Computed values

formula  space group  case  functional  result
MgScAlHfO6  R3  on the lattice of MgAlGaHfO6  DFT (PBEsol)  shear modulus (VRH average) 98.75 GPa; Hill Young's modulus E_H 259.1 GPa; elastic stiffness coefficient c11 399.5 GPa; elastic stiffness coefficient c12 194.7 GPa; elastic stiffness coefficient c13 154.7 GPa
CsRb2ReO4  I-42m  -  hybrid DFT (HSE06)  density 5.152 g cm⁻³; average nearest-neighbor distance 2.221 angstrom; lattice parameter a 6.631 angstrom; cell length c 8.123 angstrom; mean distance between the rhenium site and the 4 closest atoms 1.808 angstrom